First-principles data

diamond NV⁻ colour centre with germanium in the cap position and strain components of −1.6%, −0.5% and +0.2% / r2SCAN energies of spin-polarised determinants / singlet–triplet splitting E(singlet) − E(triplet) 0.18 eV
NV⁻ in 3C-SiC with side Sn and back Sn at (+1.2, +0.6, 0)% strain, 4.9% ¹³C and 2.5% ²⁹Si / r2SCAN with broken-symmetry determinants / singlet–triplet splitting E(singlet) − E(triplet) 0.11 eV